First-principles data

- LiNa$_{2}$K$_{3}$TeO$_{6}$ (Cc, #9): r²SCAN second-order elastic constant C$_{11}$ 110 GPa, second-order elastic constant C$_{12}$ 26.4 GPa, second-order elastic constant C$_{13}$ 48.0 GPa, second-order elastic constant C$_{22}$ 122 GPa, second-order elastic constant C$_{23}$ 30.3 GPa, second-order elastic constant C$_{33}$ 106 GPa
- Nd₃FeO₆ (No. 36): r2SCAN+U and HSE06 second-order elastic constant C$_{44}$ 50.1 GPa, second-order elastic constant C$_{55}$ 43.6 GPa, second-order elastic constant C$_{66}$ 44.6 GPa
- AgInSeS (Cc): r2SCAN+rVV10 and r2SCAN second-order elastic constant C$_{11}$ 72.9 GPa, second-order elastic constant C$_{12}$ 35.9 GPa, second-order elastic constant C$_{13}$ 45.2 GPa, second-order elastic constant C$_{22}$ 77.5 GPa, second-order elastic constant C$_{23}$ 48.7 GPa, second-order elastic constant C$_{33}$ 59.4 GPa
- CaGeTe$_{2}$ (Pm, #6): r2SCAN+rVV10 and r2SCAN second-order elastic constant C$_{46}$ 3.1 GPa
- lithium trihydrogen selenite (Pc, #7): r²SCAN second-order elastic constant C$_{44}$ 31.0 GPa, second-order elastic constant C$_{55}$ 18.2 GPa, second-order elastic constant C$_{66}$ 18.3 GPa, second-order elastic constant C$_{15}$ 2.6 GPa, second-order elastic constant C$_{25}$ 3.9 GPa, second-order elastic constant C$_{35}$ 0.0 GPa
- ordered AuInSe$_{1.5}$S$_{0.5}$ (C2, #5): r2SCAN+rVV10 and r2SCAN second-order elastic constant C$_{44}$ 14.8 GPa, second-order elastic constant C$_{55}$ 8.3 GPa, second-order elastic constant C$_{66}$ 25.6 GPa, second-order elastic constant C$_{15}$ -1.1 GPa, second-order elastic constant C$_{25}$ 6.9 GPa, second-order elastic constant C$_{35}$ 2.1 GPa
- MnTi$_{3}$V$_{2}$P$_{6}$O$_{24}$ (R3, #146): r2SCAN+U and HSE06 second-order elastic constant C$_{15}$ -1.8 GPa
- Na2SiO3 (Cmc21): r²SCAN second-order elastic constant C$_{44}$ 57.7 GPa, second-order elastic constant C$_{55}$ 39.7 GPa, second-order elastic constant C$_{66}$ 20.3 GPa
- AsP$_{5}$ (Cm, #8): r2SCAN+rVV10 and r2SCAN second-order elastic constant C$_{11}$ 42.1 GPa, second-order elastic constant C$_{12}$ 8.2 GPa, second-order elastic constant C$_{13}$ 3.1 GPa, second-order elastic constant C$_{22}$ 182 GPa, second-order elastic constant C$_{23}$ 34.1 GPa, second-order elastic constant C$_{33}$ 54.9 GPa
- C$_{2}$H$_{6}$N$_{4}$O$_{4}$PRb (Fdd2, #43): r2SCAN+rVV10 and r2SCAN second-order elastic constant C$_{11}$ 47.0 GPa, second-order elastic constant C$_{12}$ 22.0 GPa, second-order elastic constant C$_{13}$ 24.6 GPa, second-order elastic constant C$_{22}$ 65.9 GPa, second-order elastic constant C$_{23}$ 17.8 GPa, second-order elastic constant C$_{33}$ 39.7 GPa
- half-Heusler IrTaGe: r²SCAN second-order elastic constant C$_{11}$ 300 GPa, second-order elastic constant C$_{12}$ 175 GPa, second-order elastic constant C$_{44}$ 106 GPa
- MgSr$_{2}$Sb$_{2}$ (Cmc2$_{1}$, #36): r2SCAN+rVV10 and r2SCAN second-order elastic constant C$_{11}$ 82.1 GPa, second-order elastic constant C$_{12}$ 26.5 GPa, second-order elastic constant C$_{13}$ 25.2 GPa, second-order elastic constant C$_{22}$ 61.4 GPa, second-order elastic constant C$_{23}$ 23.8 GPa, second-order elastic constant C$_{33}$ 37.9 GPa
- Mg$_{4}$SiS$_{6}$ (Cc, #9): r²SCAN second-order elastic constant C$_{46}$ 0.8 GPa
- BGSe (Pc, #7): r2SCAN+rVV10 and r2SCAN second-order elastic constant C$_{46}$ 0.1 GPa
- Fe$_{4}$YLa$_{3}$O$_{12}$ (Pm, #6): r2SCAN+U and HSE06 second-order elastic constant C$_{11}$ 305 GPa, second-order elastic constant C$_{12}$ 134 GPa, second-order elastic constant C$_{13}$ 131 GPa, second-order elastic constant C$_{22}$ 282 GPa, second-order elastic constant C$_{23}$ 124 GPa, second-order elastic constant C$_{33}$ 259 GPa
- Bi(HSeO3)(SeO3) (Cc): r2SCAN+rVV10 and r2SCAN second-order elastic constant C$_{46}$ 1.0 GPa
- γ-SeO2 (Pmc21): r2SCAN+rVV10 and r2SCAN second-order elastic constant C$_{11}$ 146 GPa, second-order elastic constant C$_{12}$ 13.8 GPa, second-order elastic constant C$_{13}$ 8.8 GPa, second-order elastic constant C$_{22}$ 54.9 GPa, second-order elastic constant C$_{23}$ 22.7 GPa, second-order elastic constant C$_{33}$ 31.1 GPa
- Ti$_{2}$Ca$_{3}$O$_{7}$ (Cmc2$_{1}$, #36): r²SCAN second-order elastic constant C$_{44}$ 85.4 GPa, second-order elastic constant C$_{55}$ 90.9 GPa, second-order elastic constant C$_{66}$ 92.2 GPa
- MgCd4O5 (I-4): r²SCAN second-order elastic constant C$_{11}$ 132 GPa, second-order elastic constant C$_{12}$ 94.4 GPa, second-order elastic constant C$_{13}$ 105 GPa, second-order elastic constant C$_{33}$ 125 GPa, second-order elastic constant C$_{44}$ 36.2 GPa, second-order elastic constant C$_{66}$ 27.1 GPa
- Fe$_{2}$BaSe$_{3}$ (Pm, #6): r2SCAN+rVV10 and PBEsol+U second-order elastic constant C$_{46}$ 3.5 GPa
- AgMg2AlTe4 (I-42m): r2SCAN+rVV10 and r2SCAN second-order elastic constant C$_{11}$ 55.9 GPa, second-order elastic constant C$_{12}$ 37.4 GPa, second-order elastic constant C$_{13}$ 37.7 GPa, second-order elastic constant C$_{33}$ 54.2 GPa, second-order elastic constant C$_{44}$ 19.8 GPa, second-order elastic constant C$_{66}$ 20.7 GPa
- CrMnLaCaO$_{6}$ (Pc, #7): r2SCAN+U and HSE06 second-order elastic constant C$_{44}$ 108 GPa, second-order elastic constant C$_{55}$ 106 GPa, second-order elastic constant C$_{66}$ 108 GPa, second-order elastic constant C$_{15}$ -0.9 GPa, second-order elastic constant C$_{25}$ 1.6 GPa, second-order elastic constant C$_{35}$ -2.5 GPa
- VLa$_{4}$OSe$_{6}$ (P6$_{3}$mc, #186): r2SCAN and PBEsol+U second-order elastic constant C$_{11}$ 112 GPa, second-order elastic constant C$_{12}$ 54.8 GPa, second-order elastic constant C$_{13}$ 44.1 GPa, second-order elastic constant C$_{33}$ 123 GPa, second-order elastic constant C$_{44}$ 34.3 GPa
- ZnBeS2 (Pmn21): r²SCAN second-order elastic constant C$_{11}$ 154 GPa, second-order elastic constant C$_{12}$ 32.6 GPa, second-order elastic constant C$_{13}$ 62.3 GPa, second-order elastic constant C$_{22}$ 171 GPa, second-order elastic constant C$_{23}$ 67.3 GPa, second-order elastic constant C$_{33}$ 131 GPa